With rev-vdW-DF2, we obtain for PH adsorbed on Al/Ru-terminated RuAl(110) a Bader charge on the adsorbate (net) of -0.41 e, an adsorbate-induced work function change, one adsorbate per 1.01 nm² of 0.06 eV and a maximum harmonic vibrational wavenumber of the adsorbate of 2025 cm⁻¹. Calculations on Ir(acac)3 adsorbed on Ir(211) precovered with 5.5 NH per nm² (1.82 nm² cell, acac: acetylacetonate) with rev-vdW-DF2 (remark: the layer rearranges into a higher form than its reference, and a lower one may exist; the search may have missed a lower arrangement of the layer) yield a Bader charge on the adsorbate (net) of -0.22 e, a ΔΦ_ads of -0.67 eV and a maximum harmonic vibrational wavenumber of the adsorbate of 3109 cm⁻¹. Calculations on MeCp-precovered Ru(0001) (1.9 ligands/nm²) with adsorbed CH2CH2OH (slab cell with a surface area of 1.59 nm²) with rev-vdW-DF2 yield a Bader charge on the adsorbate (net) of -0.31 e, a ΔΦ_ads of -0.17 eV and a maximum harmonic vibrational wavenumber of the adsorbate of 3415 cm⁻¹. Calculations on NO on Rh(111) with 9.9 preadsorbed O atoms per nm² (slab cell with a surface area of 1.01 nm²) with rev-vdW-DF2 (remark: the layer rearranges into a higher form than its reference, and a lower one may exist; the search may have missed a lower arrangement of the layer) yield a Bader charge on the adsorbate (net) of -0.33 e, a ΔΦ_ads of -0.02 eV and a maximum harmonic vibrational wavenumber of the adsorbate of 1594 cm⁻¹. Calculations on HCO adsorbed on Mo(110) precovered with 7.1 CO per nm² (1.12 nm² cell) with rev-vdW-DF2 (remark: the layer rearranges into a higher form than its reference, and a lower one may exist) yield a Bader charge on the adsorbate (net) of -1.06 e, a ΔΦ_ads of -0.34 eV and a maximum harmonic vibrational wavenumber of the adsorbate of 2968 cm⁻¹.